Calculated properties

ZnGePAs (R3m, rhombohedral), neutral P monovacancy, 28-atom cell, chemical potentials of the pure elements; PET-OMat-S (machine-learned potential); defect formation enthalpy ΔH$_{f}$ 1.23 eV
Co$_{2}$Pt$_{3}$Ni (C2/m, monoclinic); SevenNet-0 (machine-learned potential); bulk elastic modulus 228 GPa
In$_{2}$GaAlO$_{6}$ (P$\bar{6}$m2, hexagonal), Ti substitutional on In, site fraction 1/6; PBEsol (remark: doubtful: the moment doesn't fit the electron count, so bands are partly filled on this k-mesh); total spin magnetic moment of the cell 0.631 μ_B; maximum local spin moment 0.534 μ_B
VIr3 (I4/mmm), Ag substituting for Ir (site 2 of 2), 1 in 24; r²SCAN; substitution energy E$_{sub}$ 1.58 eV
Hf$_{5}$ZrN$_{6}$(100) slab (C2/m, monoclinic), 14.5 Å thick; r²SCAN (remark: doubtful: it includes the strain energy of another functional's geometry); surface formation energy 2.97 J m⁻²
titanium orthosilicate (TiSiO$_{4}$) (Cmmm, orthorhombic), (010) surface, 6.4 Å thick; PBE; electron affinity χ 6.23 eV
SiGe7 (P-42m), neutral Ge-on-Si antisite, under -1.5% of biaxial strain in the (001) plane, 32-atom cell; PBE; mean radial shift ⟨Δr⟩ of the defect's first neighbours (negative if inward) 0.045 Å; largest host-atom relaxation distance 0.045 Å
Cd$_{2}$SeTe (P2, monoclinic), neutral Se monovacancy (site 2 of 2), cell size N$_{atoms}$ = 24; r²SCAN; calculated largest gap near E$_{F}$ 1.253 eV; calculated E$_{LUMO}$ − E$_{HOMO}$ 1.253 eV